DFT results

Q: What does MACE-MPA-0 (machine-learned potential) give for NaCdPO4 (I-4)?
A: The minimum optical phonon frequency ω_min at the Γ point (imaginary modes negative) is 106.6 cm⁻¹.

Q: What does HSE06 give for GeRb₂Te₄Zn (I4̄2m)?
A: The atomic volume is 35 Å³ per atom.

Q: What does r2SCAN give for AgTlSiSe4 (I-4)?
A: The calculated density is 5.872 g cm⁻³, the mean nearest-neighbour (NN) spacing is 2.404 Å, the unit-cell parameter a is 5.796 Å, the unit cell dimension c is 11.05 Å and the average of the 4 shortest interatomic distances from the Tl site is 2.705 Å.

Q: What does r2SCAN give for HfCrPt4 (Pmmm) (remark: not the ground state; doubtful)?
A: The atomic volume is 16 Å³ per atom.

Q: What does PET-OMAD-S (machine-learned potential) give for In₂K (Imma)?
A: The minimum optical phonon frequency ω_min at the Γ point (imaginary modes negative) is 53.05 cm⁻¹.

Q: What does PBEsol give for Hg₃Pb₃SeTe₅ (Pmm2)?
A: The formation energy is -0.1 eV atom⁻¹.

Task: estimate the r2SCAN result for Pb₂S₃SeSn₂ (Cm).
Answer: mean separation ⟨d⟩ between sulfur and its 6 closest neighbors 2.985 Å

Q: What does HSE06 give for InSiO3 (P-31m)?
A: The effective mass of electrons is 0.35 m_0.